Compound  Case  Functional  Remark  Result
amorphous indium gallium zinc oxide with an atomic ratio of In:Ga:Zn = 4:1:1  In atom (bonded to 6 O; 3.54 Å from the defect) at interstitial H (charge -1; as H on metal; nearest metals Ga at 1.6 Å, In at 2.0 Å, In at 3.1 Å, In at 3.3 Å and In at 3.4 Å)  HSE06 on r2SCAN geometries  such values missed their lab check, which had only other elements; a learned potential made the glass; usually not the lowest form at this charge; includes a lasting rearrangement of the glass  quadrupole coupling C_Q of ¹¹⁵In 115 MHz
O vacancy close to the SiO2/Al0.25Ga0.75N interface for the two polar orientations of Al0.25Ga0.75N  interface 1, a-SiO2 on the metal face of Al0.25Ga0.75N(0001), 4.4 Å into the SiO2, site coordinated by 2 Si  hybrid DFT (HSE06)  one site in one model  net spin moment (charge state 0) 0.00 μB; shortest distance across the vacancy, Si-Si (charge state 0) 2.40 Å